Calculated properties

Y₂CoPdGe₄ [No. 38]; r2SCAN; shortest Co–Ge distance 2.26 angstrom; shortest Pd–Ge distance 2.40 angstrom; shortest Y–Ge distance 3.05 angstrom; shortest Y–Pd distance 3.19 angstrom
Y₅Rh₂Zn [No. 140]; r2SCAN; 4d-projected local density of states at the Fermi level per eV per yttrium atom 0.78; 4d-projected local density of states at the Fermi level per eV per rhodium atom 0.26; 3d-projected local density of states at the Fermi level per eV per zinc atom 0.010
SrPdRuO6 [P312]; r2SCAN; (ρλ)_max (worst transport axis) 156 ×10⁻¹⁶ Ω m²; transport spin polarisation 100 %
Na2Pt(SeO3)2 [C2/m]; r²SCAN shifted to the HSE06 gap; RI (589 nm, ⊥ bc plane) 1.80; refractive index at 589 nm for light polarized along c 1.86; index of refraction along b at a wavelength of 589 nm 2.04
C₁₂H₈Cu₃N₁₄O₆ [No. 2]; r²SCAN+rVV10; average partial charge on copper by Bader partitioning 1.17 e; average partial charge on carbon by Bader partitioning 0.45 e; average partial charge on oxygen by Bader partitioning -1.03 e; average partial charge on nitrogen by Bader partitioning -0.27 e; average partial charge on hydrogen by Bader partitioning 0.14 e
Au [Fm-3m]; r2SCAN; bulk modulus B 154 GPa [experiment: bulk modulus = 173.2 GPa (fcc, 293 K)]
Hf₃Zr₂Ge₃ [No. 193]; r2SCAN; average partial charge on hafnium by Bader partitioning 1.17 e; average partial charge on zirconium by Bader partitioning 1.09 e; average partial charge on germanium by Bader partitioning -1.90 e
BiSnSe [Cm]; r²SCAN+rVV10; density of states at the Fermi level with spin-orbit coupling 0.02 per eV per atom
ScRh3O6 [Cmmm]; r2SCAN; net magnetic moment μ 0.00 μB/atom
Li₂AgRhBr₆ [No. 146]; HSE06; calculated min. direct gap 2.54 eV; bandgap calculated with spin–orbit coupling (SOC) 2.40 eV
Pd₅AuSn₄ [No. 71]; r2SCAN; real part of the dielectric constant at a wavelength of 633 nm -8.8; imaginary permittivity ε″ at 633 nm 15
BaZrCl₆ [No. 15]; r²SCAN+rVV10; conduction-band effective mass at 3° from the c axis 2.2 m_0; electron effective mass me* along the b direction 4.3 m_0; electron effective mass m* along a direction tilted 3° from the reciprocal axis a* 33 m_0
SrSnTe2 [R-3m]; r²SCAN+rVV10; average volume per atom 34.9 Å³/atom
Sc6FeZn5 [Immm]; r2SCAN; G-modulus 47.6 GPa; tensile modulus 119 GPa; Poisson's ratio σ 0.25; density 5.00 g cm⁻³; hydrostatic bulk modulus 79.7 GPa; universal anisotropic index 0.96
Rb₄LiPu₃O₁₂ [No. 42]; r2SCAN; electron DOS mass mde 3.8 m_0; electron effective density of states (Nc) at room temperature 1.9e+20 cm⁻³; energy offset of the next same-spin conduction band 0.09 eV; effective mass of holes 8.1 m_0; hole density-of-states effective mass 7.5 m_0; hole effective density of states (Nv) at room temperature 5.2e+20 cm⁻³
SrSeF₆ [No. 225]; r²SCAN shifted to the HSE06 gap; zero-frequency electronic refractive index 1.50; electronic contribution to the dielectric constant 2.26; index of refraction at 589 nm 1.53; Abbe value 31; energy at which direct absorption first reaches 1 per micrometre 5.94 eV; calculated E_onset − Eg 0.00 eV